Compound; Space group; System; Functional; Remark; Result
Pt6AgSb; Fm-3m; on the lattice of Pt6CuSb; DFT (r2SCAN); -; "mean nearest-neighbor separation 2.798 Å; average of the 12 shortest interatomic distances from the Ag site 2.798 Å"
ilmenite-type CaPbO3; R-3; -; MACE-MPA-0+D3(BJ) (machine-learned potential); without LO-TO splitting; top zone-centre optical mode 544 1/cm
orthorhombic In2Al2N3As; Pmm2; -; hybrid DFT (HSE06); -; lowest optical phonon frequency at Γ (imaginary shown as negative) 70.65 1/cm
AcZn2PN4; I-42m; -; r²SCAN+rVV10; -; effective mass of electrons 0.27 mₑ